At the PBEsol level, auricupride (Cu3Au) (DFT-r2SCAN optimised crystal structure) shows a specific Sharvin conductance, (001) plane of 0.761 ×10¹⁵ S/m², a specific Sharvin conductance, (110) plane of 0.809 ×10¹⁵ S/m² and a specific Sharvin conductance, (111) plane of 0.807 ×10¹⁵ S/m².
According to r2SCAN with spin–orbit coupling, SrHgPb (P63mc) (r2SCAN structure) has a specific Sharvin conductance, (0001) plane of 0.0766 ×10¹⁵ S/m², a specific Sharvin conductance, (10-10) plane of 0.0945 ×10¹⁵ S/m², a specific Sharvin conductance, (11-20) plane of 0.0957 ×10¹⁵ S/m² and a specific Sharvin conductance, (10-11) plane of 0.0927 ×10¹⁵ S/m².